With r2SCAN+rVV10 on rev-vdW-DF2 geometries, we obtain for an ordered monolayer of the phosphonic acid C8H19O3P (R-PO(OH)2 → RPO3H* + H*, R = octyl, H* on a surface anion) on bare tetragonal SrTiO3(001), TiO2-ended (3-molecule cell, 4.95 molecules/nm²) (remark: this kind of calculation missed its lab check; such changes were mostly too negative; a proton has passed between the heads, so the equation gives their average form) a coating-induced vacuum level shift without band bending of -0.64 eV.

With r2SCAN+rVV10 on rev-vdW-DF2 geometries, we obtain for an ordered monolayer of the sulfonic acid C18H38O3S (R-SO3H → RSO3* + ½ H2, R = octadecyl) on unfunctionalized NiAl(110) (1-molecule cell, 4.33 molecules/nm²) (remark: this kind of calculation missed its lab check; such changes were mostly too negative) a Φ_coated − Φ_uncoated of -1.49 eV.

With r2SCAN+rVV10 on rev-vdW-DF2 geometries, we obtain for an ordered monolayer of the carboxylic acid C19H38O2 (R-COOH → RCOO* + ½ H2, R = octadecyl) on bare WC(0001), ending in W (2-molecule cell, 3.9 molecules/nm²) (remark: this kind of calculation missed its lab check; such changes were mostly too negative; a carboxylate has bent over, and binds through its carbon too) a Φ_coated − Φ_uncoated of -1.55 eV.

Calculations on an ordered monolayer of the alcohol C8H18O (R-OH → RO* + H*, R = octyl, H* on a surface anion) on bare TiO2(110) in the rutile structure (2-molecule cell, 5.23 molecules/nm²) with optB88-vdW on rev-vdW-DF2 geometries (remark: this kind of calculation missed its lab check; sensitive to the slab's thickness; such changes were mostly too negative; protons moved, so the layer isn't quite the equation's product) yield a coating-induced vacuum level shift without band bending of -2.14 eV.

Calculations on an ordered monolayer of the phosphonic acid C2H7O3P (R-PO(OH)2 → RPO3H* + ½ H2, R = ethyl) on bare Au(111) substrate (1-molecule cell, 4.58 molecules/nm²) with BEEF-vdW on rev-vdW-DF2 geometries (remark: this kind of calculation missed its lab check; such changes were mostly too negative; without the herringbone reconstruction) yield a Φ_coated − Φ_uncoated of -0.95 eV.

Calculations on an ordered monolayer of the phosphonic acid C18H39O3P (R-PO(OH)2 → RPO3H* + ½ H2, R = octadecyl) on bare Ni(111) (4.81 molecules per nm², 1 per cell) with BEEF-vdW on rev-vdW-DF2 geometries (remark: this kind of calculation missed its lab check; such changes were mostly too negative) yield a Φ_coated − Φ_uncoated of -1.20 eV.

With optB88-vdW on rev-vdW-DF2 geometries, we obtain for an ordered monolayer of the thiol C12H23F3S (R-SH → RS* + ½ H2, R = 12,12,12-trifluorododecyl) on bare Ta(110) substrate (1-molecule cell, 4.35 molecules/nm²) (remark: this kind of calculation missed its lab check; such changes were mostly too negative; noisy by about 0.05 eV) a Φ_coated − Φ_uncoated of -1.08 eV.

With optB88-vdW on rev-vdW-DF2 geometries, we obtain for an ordered monolayer of the alcohol C8H18O (R-OH → RO* + ½ H2, R = octyl) on bare Pt(111) (3.75 molecules per nm², 1 per cell) (remark: this kind of calculation missed its lab check; such changes were mostly too negative; noisy by about 0.05 eV) a Φ_coated − Φ_uncoated of -1.05 eV.